{"compound": "orthorhombic FeOCl", "space_group": "Pmmn, no. 59", "method": "r²SCANh", "orientation-averaged shear modulus G [GPa]": 21.0, "Young's modulus (isotropic average) [GPa]": 51.7, "aggregate Poisson's ratio": 0.231, "elastic stiffness constant C11 [GPa]": 154, "elastic stiffness constant C12 [GPa]": 53.4, "elastic stiffness constant C13 [GPa]": 6.4}
{"compound": "chalcopyrite CuGaSe₂", "method": "vdW-DF2", "elastic stiffness constant C33 [GPa]": 64.9, "elastic stiffness constant C44 [GPa]": 31.7, "elastic stiffness constant C66 [GPa]": 31.8}